Q: What does r2SCAN meta-GGA give for a dilute V solute in rock-salt HfC in Fm-3m?
A: The enthalpy of solution of V substituting for Hf is -0.15 eV, the ΔH_sol(V on Hf site) at saturation is 1.06 eV, the volume change per V atom substituting for Hf is -6.9 Å³ and the binding energy E_bind of the V–vacancy pair (V on the Hf sublattice) is 0.48 eV.